Simulation summary

antiperovskite Ti$_3$InN, +2% (001) biaxial strain by DFT (LDA) => ΔE vs. the undeformed cell 5.306 meV atom⁻¹, half-trace of the in-plane stress tensor (compression negative) 3.466 GPa
Mg5 Te6 Zn1 [P$\bar{3}$1m] by HSE12s => calculated E$_{gap}$ 0.51 eV
Ti2MoAl2 [Amm2] by DFT-PBEsol (remark: without LO-TO splitting) => maximum zone-center phonon frequency (no LO-TO splitting) 315 1/cm
Cl1 I2 Rb3 [P$\bar{3}$m1] by DFT-r2SCAN => atomic volume 45.3 Å3/atom
Mo1 Pt3 [Pmmn], ε$_{biax}$ = +1.6% in the (100) plane, all other strains zero by MEAM (force field) => ΔE vs. the undeformed cell 12.55 meV atom⁻¹, half-trace of the in-plane stress tensor (compression negative) 7.899 GPa
O1 S1 Sb1 [I4/mmm] by DFT-HSE06 => atomic volume 17.3 Å3/atom
Au3 Te4 V1 [P$\bar{4}$3m] by DFT-PBEsol (remark: doubtful) => static dielectric constant ε$_0$ 15.8
Cr1 Ta5 [C2/m], uniaxial strain ε = +1% along [001] by DFT-HSE06 => atomic volume 17.1 Å3/atom